Computed values

Crystal, System, Method, Remark, "log₁₀ of the uptake selectivity ratio, W(110) over hydroxylated Si3N4, at 150 °C", "log₁₀ of the uptake selectivity ratio, W(110) over hydroxylated Si3N4, at 250 °C", "log₁₀ of the uptake selectivity ratio, W(110) over hydroxylated Si3N4, at 350 °C"
uncovered W(110) compared with OH/NH-terminated β-Si3N4(0001) (6.0 and 6.0 per nm² respectively), "initial uptake of tetrakis(dimethylamido)hafnium after the inhibitor acetic acid (100 Pa; a layer with a one-molecule gap in each cell wherever it stays), 10 Pa precursor partial pressure", transition-state theory on r2SCAN+rVV10 (no better than guessing on published processes), "this method missed its lab check on sticking probabilities; first steps on ideal surfaces, not a film's selectivity; the slab has a lower form; this approach missed its lab check on selectivity; uptake on W(110) is rough", -29.3, -25.8, -23.2